Calculated properties

Within rev-vdW-DF2, the band of the rock of CH3 bonded to Si (mixed with the antisymmetric Si-C stretch of CH3 bonded to Si; the 2nd highest in wavenumber of 3 such; 2 modes per cell) at the reacting site before the step O-SiMe3* + SiH(NMe2)3 → O-SiH(NMe2)2* + SiMe3(NMe2) (earlier: SiMe3(NMe2) binds at O-H and loses NMe2 as HNMe2) on α-cristobalite SiO2(101) with 4.9 single silanols per nm² (1.6 nm² cell) (remark: such values missed their lab check in r2SCAN+rVV10) is found to have an intensity-weighted average harmonic wavenumber of 747 cm^-1.